First-principles data

Compound, Symmetry, Theory, Largest long-lived d-shell local moment in the paramagnetic state [μ_B], max. instantaneous d moment [μ_B]
C14 TaCo2, P63/mmc, PBEsol+DMFT, 0.371, 1.513